DFT results

r2SCAN gives MgPd4P2 [Cmmm] a mean atomic volume of 15.5 Å³/atom.
r2SCAN gives TiNb14Pt [No. 65] a mean atomic volume of 17.7 Å³/atom.
r2SCAN gives Ni2CrS4 [Imma] a mean atomic volume of 15.9 Å³/atom.
r2SCAN+rVV10 predicts that CsRbAgSb [No. 40] has a mean atomic volume of 39.0 Å³/atom.
r2SCAN predicts that LaPd2Au2Zn [No. 65] has a mean atomic volume of 19.2 Å³/atom.
r2SCAN+rVV10 gives Ba2La4As3N2 [No. 139] a mean atomic volume of 28.0 Å³/atom.
r2SCAN+rVV10 gives AuSbTe [No. 14] a mean atomic volume of 29.2 Å³/atom.
r2SCAN+U predicts that SrCrSn2F8 [No. 47] has a mean atomic volume of 15.4 Å³/atom.
r2SCAN gives CaAu2Bi [No. 225] a mean atomic volume of 23.1 Å³/atom.
r2SCAN predicts that ScPt6Ga [No. 123] has a mean atomic volume of 15.3 Å³/atom.
r2SCAN+U gives Rb2SrPuBr8 [P-1] a mean atomic volume of 39.1 Å³/atom.
r2SCAN gives Ba8Pt3Ag2 [No. 12] a mean atomic volume of 43.5 Å³/atom.